First-principles data

| compound | space group | method | remark | result |
|---|---|---|---|---|
| ScNi4Ag | #216 | GGA-PBEsol | doubtful | crystallographic density Dx 8.449 g/cc; mean nearest-neighbor separation 2.513 Å; cell length a 6.729 Å; average distance from the Sc site to its 16 nearest neighbors 2.821 Å |
| AgRhSe2 | #166 | r²SCAN | - | crystallographic density Dx 7.876 g/cc; mean nearest-neighbor separation 2.609 Å; cell length a 3.678 Å; average distance from the Ag site to its 6 nearest neighbors 2.900 Å |